Calculated properties

We ran r²SCAN+U on MnZr(BO3)2 (R-3) and found that its magnetization M is 0.00 μB/atom.
When RbPb₂CeCl₈ (P2/m) is calculated with r²SCAN+U, the magnetization M is 0.08 μB/atom.
When Ni2CrSe4 (Imma) is calculated with DFT (r2SCAN), the magnetization M is 0.34 μB/atom.
When K₄LiRh₃O₈ (R3̄m) is calculated with DFT (r2SCAN), the magnetization M is 0.00 μB/atom.